Calculated properties

tungsten aluminum boride MAB phase
functional: r2SCAN
density: 10.64 g/cm³
energy above competing phases: -20 meV/atom
cohesive energy: 6.24 eV/atom
states at Fermi level: 0.19 per eV per atom

Fe₄CoSi (P3m1)
functional: r2SCAN
density: 7.64 g/cm³
energy above competing phases: 27 meV/atom
cohesive energy: 4.88 eV/atom
states at Fermi level: 0.65 per eV per atom

ScAsO₄ (scandium arsenate) (I4₁/a)
functional: r2SCAN+rVV10
density: 4.97 g/cm³
cohesive energy: 5.65 eV/atom

Ti₃Ge (P4₂/n), no spin
functional: r2SCAN
density: 5.38 g/cm³
cohesive energy: 4.96 eV/atom
states at Fermi level: 1.00 per eV per atom

rutile rhodium dioxide
functional: PBEsol
density: 7.30 g/cm³
energy above competing phases: -264 meV/atom
states at Fermi level: 0.58 per eV per atom
experimental value: density = 7.2 g/cm³ (tetragonal, 298 K)

Zr2Al (I4/mcm)
functional: r2SCAN
density: 5.51 g/cm³
energy above competing phases: 47 meV/atom
cohesive energy: 5.35 eV/atom
states at Fermi level: 0.94 per eV per atom
experimental value: Zr2Al (phase not stated): density = 5.654 g/cm³ (X-ray density)

NaGaTe2 (I-42d)
functional: r2SCAN
density: 4.25 g/cm³
energy above competing phases: 5 meV/atom
cohesive energy: 2.83 eV/atom

Ca₆N₃HCl₂ (P3̄m1)
functional: r2SCAN+rVV10
density: 2.77 g/cm³
energy above competing phases: 2 meV/atom
cohesive energy: 4.31 eV/atom

Ra₃Sn₂S₇ (P2₁/c)
functional: r2SCAN+rVV10
density: 5.18 g/cm³
energy above competing phases: 3 meV/atom
cohesive energy: 4.30 eV/atom

AgInW₂O₈ (silver indium tungstate) (P2/c)
functional: r2SCAN
density: 7.89 g/cm³
energy above competing phases: -23 meV/atom
cohesive energy: 5.62 eV/atom

Hf₆C₅Cl (C2/m)
functional: r2SCAN
density: 12.04 g/cm³
cohesive energy: 7.50 eV/atom
states at Fermi level: 0.233 per eV per atom

K6Co2O7 (P21/c)
functional: r2SCAN+U
density: 2.84 g/cm³
energy above competing phases: -14 meV/atom

NaTeF₅ (sodium pentafluorotellurate(IV)) (Pnma)
functional: r2SCAN
density: 3.86 g/cm³
energy above competing phases: -46 meV/atom
cohesive energy: 3.62 eV/atom

ReTe₈Se₇O₃₂ (P1)
functional: r2SCAN
density: 4.97 g/cm³
energy above competing phases: 72 meV/atom
cohesive energy: 3.70 eV/atom

Ca₂₃NiHf₄O₃₂ (Cmmm)
functional: r2SCAN
density: 4.29 g/cm³
energy above competing phases: 30 meV/atom
cohesive energy: 6.08 eV/atom

BaCa(CO3)2 (P21/m)
functional: r2SCAN
density: 3.70 g/cm³
energy above competing phases: -3 meV/atom
cohesive energy: 6.08 eV/atom
experimental value: density = 3.65 g/cm³ (barytocalcite)

KAuCd₃ (I4mm)
functional: r2SCAN
density: 7.12 g/cm³
energy above competing phases: 34 meV/atom
cohesive energy: 1.69 eV/atom
states at Fermi level: 0.31 per eV per atom

Hg₃TeS₂ (Imm2)
functional: r2SCAN+rVV10
density: 7.74 g/cm³
energy above competing phases: 46 meV/atom
cohesive energy: 1.98 eV/atom
states at Fermi level: 0.01 per eV per atom

GeSiS3 (P21/c)
functional: r2SCAN
density: 2.65 g/cm³
energy above competing phases: 32 meV/atom
cohesive energy: 4.03 eV/atom

Hg₇Cd₂₄TcTe₃₂ (P4̄3m)
functional: r2SCAN+rVV10
density: 6.21 g/cm³
energy above competing phases: 40 meV/atom
cohesive energy: 2.33 eV/atom
states at Fermi level: 0.00 per eV per atom

anti-ThCr2Si2-type Ce₂BiO₂
functional: r2SCAN+rVV10
density: 8.06 g/cm³
energy above competing phases: -55 meV/atom
cohesive energy: 6.28 eV/atom
states at Fermi level: 0.47 per eV per atom

ZnTiNb₂O₈ (P2)
functional: r2SCAN
density: 5.35 g/cm³
energy above competing phases: 23 meV/atom
cohesive energy: 6.25 eV/atom

Sc5Ge3 (P63/mcm)
functional: r2SCAN
density: 4.57 g/cm³
energy above competing phases: -98 meV/atom
cohesive energy: 4.89 eV/atom
states at Fermi level: 0.55 per eV per atom

Zr3Ti2Ga3 (P63/mcm)
functional: r2SCAN
density: 6.43 g/cm³
energy above competing phases: -8 meV/atom
cohesive energy: 4.95 eV/atom
states at Fermi level: 0.62 per eV per atom